First-principles data

1. HfZrO4 (Pc), Mg on Hf's site next to Ta on Hf's site, polar orthorhombic phase, Hf and Zr in alternate (001) planes, charge -1, atom: Ta with 7 O at 1.87 to 2.25 Å, part of the defect: r2SCAN ΔSCF (remark: such values missed their lab check, which had only other elements; the frozen core may make Ta's shifts 10 to 20% too large) Ta 4f core-level binding energy shift relative to substitutional Ta on the Hf site in charge state +1 -0.41 eV, Ta 4f BE shift due to initial-state effects, relative to the Ta-on-Hf defect at q = +1 -0.44 eV, Ta 4f XPS shift due to final-state effects (referenced to tantalum substituting for hafnium in the +1 charge state) 0.03 eV